Calculated properties

Task: estimate the TASK result for Nb₂CaO₆ (Pbcn, #60).
Answer: TASK-calculated energy separation between the lowest direct gap and the fundamental gap 0.09 eV

Task: estimate the r2SCAN meta-GGA result for the (151) Al₃Ni₃Er₅Ge₄ surface (Pmmn, #59) (no spin).
Answer: specific surface energy 1.49 J m⁻²

Q: What does r2SCAN meta-GGA give for cristobalite-type BPO₄ (window: 770 1250)?
A: The dominant Raman peak position (770–1250 cm⁻¹ window) is 1129 1/cm, the Raman scattering efficiency of the strongest peak in the 770–1250 cm⁻¹ range is 19.9 10⁻⁹ per cm and steradian, the combined scattering efficiency of all Raman peaks from 770 to 1250 cm⁻¹ (longitudinal optical phonons omitted) is 27.0 10⁻⁹ per cm and steradian, the fraction of the full spectrum's integrated Raman intensity due to the strongest line from 770 to 1250 cm⁻¹ is 19 % and the highest zone-centre vibrational wavenumber excluding the longitudinal-optical (LO) shift is 1129 1/cm.

Task: estimate the DD-r2SCANH with spin-orbit coupling result for Ba3MoO6 (Fm-3m).
Answer: bandgap difference (lowest direct − fundamental, DD-r2SCANH) 0.05 eV

Q: What does r2SCAN meta-GGA give for the (110) cubic perovskite NbKO₃ surface?
A: The specific surface energy is 1.08 J m⁻².

Q: What does r2SCAN meta-GGA give for wurtzite MgTe (P63mc) (temperature: 300)?
A: The highest principal lattice thermal conductivity (LTC) at 300 K from an r2SCAN phonon BTE calculation is 18.45 W/mK, the average lattice thermal conductivity κL at 300 K without isotope scattering (Boltzmann transport equation, r2SCAN) is 17.09 W/mK, the relative weight of four-phonon processes in the scattering of heat-conducting phonons at 300 K (r2SCAN Boltzmann transport) is 20.9 %, the cutoff MFP giving half of the total lattice thermal conductivity at 300 K by the BTE with the r2SCAN meta-GGA is 112.0 nm, the κ_lat along the a axis at 300 K from the phonon Boltzmann equation in r2SCAN is 15.09 W/mK and the κ_lat,b (300 K, BTE, r2SCAN) is 15.09 W/mK.

Q: What does r2SCAN+D4 give for the (0001) surface of Ge2Sb2Se5 (P-3m1)?
A: The specific surface energy is 0.13 J m⁻².

Q: What does r2SCAN with the gap of HSE06, with independent particles give for MnMgBi₂O₆ (P2₁/c, #14)?
A: The optical constant k of the film at 365 nm is 0.60 and the film refractive index at 365 nm is 3.22.